DFT results

With r²SCAN, we obtain for La$_2$Pd$_4$Ga$_3$ (Cmce, No. 64) a CIE 1976 lightness of 76, a CIE a* of 2, a b* (CIELAB color) of 4 and a CIELAB chroma C* of 4.
Calculations on Ca4Ag2Au5 (P2/m) with r²SCAN yield a CIE 1976 lightness of 80, a CIE a* of -1, a b* (CIELAB color) of 3 and a CIELAB chroma C* of 4.
With r²SCAN, we obtain for La3Tl5 (Cmcm) a CIE 1976 lightness of 79, a CIE a* of 0.00, a b* (CIELAB color) of 4 and a CIELAB chroma C* of 4.
Calculations on Mg$_5$Pt (Pmma, No. 51) with r²SCAN yield a CIE 1976 lightness of 92, a CIE a* of 2, a b* (CIELAB color) of 2 and a CIELAB chroma C* of 3.
Calculations on NdRhSi2 (Cmcm) with r²SCAN yield a CIE 1976 lightness of 74, a CIE a* of -2, a b* (CIELAB color) of 5 and a CIELAB chroma C* of 5.
Calculations on Ni7AlGe2 (I4/mmm) with r²SCAN yield a CIE 1976 lightness of 81, a CIE a* of 2, a b* (CIELAB color) of 8 and a CIELAB chroma C* of 8.
Calculations on Hf$_3$NiRh$_2$Ga$_2$Al (Amm2, No. 38) with r²SCAN yield a CIE 1976 lightness of 77, a CIE a* of 1, a b* (CIELAB color) of -2 and a CIELAB chroma C* of 3.
Calculations on Mg$_2$Pd$_3$Ag (P-3m1, No. 164) with r²SCAN yield a CIE 1976 lightness of 81, a CIE a* of -1, a b* (CIELAB color) of 4 and a CIELAB chroma C* of 4.
With r²SCAN, we obtain for V$_2$Rh$_9$Al (P4/mmm, No. 123) a CIE 1976 lightness of 90, a CIE a* of -1, a b* (CIELAB color) of 2 and a CIELAB chroma C* of 2.
With r²SCAN, we obtain for Hf$_3$ZnAl$_2$ (P4/mmm, No. 123) a CIE 1976 lightness of 75, a CIE a* of 2, a b* (CIELAB color) of 1 and a CIELAB chroma C* of 3.
Calculations on Na3AuIn2 (Fd-3m) with r²SCAN yield a CIE 1976 lightness of 80, a CIE a* of 6, a b* (CIELAB color) of 4 and a CIELAB chroma C* of 7.
Calculations on Pd5AuTe (P4/mmm, no. 123) with r²SCAN yield a CIE 1976 lightness of 82, a CIE a* of 1, a b* (CIELAB color) of 2 and a CIELAB chroma C* of 2.
With r²SCAN, we obtain for Au$_2$Sb (Cmcm, No. 63) a CIE 1976 lightness of 88, a CIE a* of 1, a b* (CIELAB color) of 7 and a CIELAB chroma C* of 7.
Calculations on Rb2In7Bi (P-4m2) with r²SCAN yield a CIE 1976 lightness of 79, a CIE a* of 3, a b* (CIELAB color) of 3 and a CIELAB chroma C* of 4.
Calculations on Pd$_5$AuBi$_2$ (Pmma, No. 51) with r²SCAN yield a CIE 1976 lightness of 78, a CIE a* of 1, a b* (CIELAB color) of -1 and a CIELAB chroma C* of 2.
Calculations on NiTeSe$_2$ (R-3m, No. 166) with r²SCAN yield a CIE 1976 lightness of 81, a CIE a* of -1, a b* (CIELAB color) of 6 and a CIELAB chroma C* of 6.
With r²SCAN, we obtain for Y$_2$Ni$_3$PtAs$_4$ (P-4m2, No. 115) a CIE 1976 lightness of 76, a CIE a* of -2, a b* (CIELAB color) of 3 and a CIELAB chroma C* of 3.
With r²SCAN, we obtain for Fe$_4$Pd$_5$Cu (P4/mmm, No. 123) a CIE 1976 lightness of 82, a CIE a* of 0.00, a b* (CIELAB color) of 2 and a CIELAB chroma C* of 2.
With r²SCAN, we obtain for Sr$_4$CuAg$_3$ (Pmm2, No. 25) a CIE 1976 lightness of 83, a CIE a* of 2, a b* (CIELAB color) of 4 and a CIELAB chroma C* of 5.
With r²SCAN, we obtain for Y$_2$Ni$_4$GeP$_3$ (P-4m2, No. 115) a CIE 1976 lightness of 74, a CIE a* of -2, a b* (CIELAB color) of 3 and a CIELAB chroma C* of 3.
Calculations on BaSrPt2 (P-6m2) with r²SCAN yield a CIE 1976 lightness of 61, a CIE a* of 3, a b* (CIELAB color) of -9 and a CIELAB chroma C* of 9.
Calculations on Y3Zn4Si4 (Immm) with r²SCAN yield a CIE 1976 lightness of 76, a CIE a* of 2, a b* (CIELAB color) of 2 and a CIELAB chroma C* of 3.
With r²SCAN, we obtain for Mg$_4$Ir$_3$Zn (I4/mmm, No. 139) a CIE 1976 lightness of 84, a CIE a* of 0.00, a b* (CIELAB color) of 9 and a CIELAB chroma C* of 9.
With r²SCAN, we obtain for TiNi$_{12}$Si$_3$ (P4/mmm, No. 123) a CIE 1976 lightness of 84, a CIE a* of 1, a b* (CIELAB color) of 5 and a CIELAB chroma C* of 5.
Calculations on LuPdSn (P-62m, No. 189) with r²SCAN yield a CIE 1976 lightness of 77, a CIE a* of 5, a b* (CIELAB color) of 9 and a CIELAB chroma C* of 10.
With r²SCAN, we obtain for Zr$_2$RhIr$_3$Si$_4$ (P-4m2, No. 115) a CIE 1976 lightness of 75, a CIE a* of -3, a b* (CIELAB color) of 0.00 and a CIELAB chroma C* of 3.
With r²SCAN, we obtain for ScNb$_4$C$_4$ (I4/m, No. 87) a CIE 1976 lightness of 78, a CIE a* of -3, a b* (CIELAB color) of 5 and a CIELAB chroma C* of 5.
With r²SCAN, we obtain for Ti$_2$GaN (R3m, No. 160) a CIE 1976 lightness of 75, a CIE a* of 0.00, a b* (CIELAB color) of -1 and a CIELAB chroma C* of 1.
Calculations on Nb$_2$Pt$_9$Ga (P4/mmm, No. 123) with r²SCAN yield a CIE 1976 lightness of 81, a CIE a* of 0.00, a b* (CIELAB color) of -4 and a CIELAB chroma C* of 4.
With r²SCAN, we obtain for VFeRh$_4$Zn$_2$ (P4/mmm, No. 123) a CIE 1976 lightness of 82, a CIE a* of 0.00, a b* (CIELAB color) of -4 and a CIELAB chroma C* of 4.
With r²SCAN, we obtain for TiMoGa (I4/mmm, No. 139) a CIE 1976 lightness of 80, a CIE a* of 1, a b* (CIELAB color) of 5 and a CIELAB chroma C* of 5.
With r²SCAN, we obtain for SrCaCu2Sb2 (P-3m1) a CIE 1976 lightness of 78, a CIE a* of -4, a b* (CIELAB color) of 1 and a CIELAB chroma C* of 4.